DFT results

Within PBE+D3(BJ), GaAlO3 in Cm (+1% biaxial strain in the (001) plane) is found to have a hole effective mass (harmonic mean over directions) of 4.596 m₀.
2H-Si was studied in GFN1-xTB (tight binding), where its bulk modulus B0 equals 83 GPa. Measurements on Si (Fd-3m) find a bulk modulus of 99 GPa (experimental reference value).